DFT results

A surface Hf atom (bonded to 6 O, and to N of the adsorbate; 1.1 Å below the adsorbate-free surface's top heavy atom; one of 2 alike) beside the adsorbed product of the step Hf(NMe2)3* → Hf(NMe2)2* + NMe2* (earlier: Hf(NMe2)4 dissociates at its bond to NMe2) on bare monoclinic HfO2(-111) (coverage 0.76 per nm²) was studied in r2SCAN ΔSCF on r2SCAN+rVV10 geometries (remark: its lab check passed, but had no case like this; its calibration, in a metal, may not carry over; the product may have lower forms; less sure for a transition metal in a compound), where its Hf 4f7/2 core ionization energy (relative to the vacuum level of the surface with no adsorbate, calibrated using one experimental peak) equals 21.28 eV.
A Hf atom (in a molecule with no bond to the surface; bonded to 4 O) of intact adsorbed Hf(OMe)4 on (101) surface of α-cristobalite SiO2 bearing 2.4 trimethylsiloxy and 2.4 OH groups per square nanometer (adsorbate coverage of 0.61 per nm²) was studied in HSE06 ΔSCF on r2SCAN+rVV10 geometries (remark: its lab check passed, but had no case like this; one of several forms of this termination; its calibration, in a metal, may not carry over; less sure for a transition metal in a compound), where its Hf 4f7/2 core ionization energy (relative to the vacuum level of the surface with no adsorbate, calibrated using one experimental peak) equals 21.19 eV.